According to r²SCAN+rVV10, the (001) surface of NaLiCa4Sb2O2 (P2/m) has an ionization energy of 2.78 eV.
At the r2SCAN level, an orthorhombic GaAsO4(010) slab (Cmmm) shows an ionization energy of 8.00 eV.
According to r2SCAN, a rhombohedral sodium aluminum niobium oxide Na3AlNb2O6(0001) slab (R-3m) has an ionization energy of 2.76 eV.
At the r2SCAN level, a monoclinic lithium praseodymium iron oxide LiPr2FeO6(011) slab (P21/c) (remark: 4f levels left out) shows an ionization energy of 4.89 eV.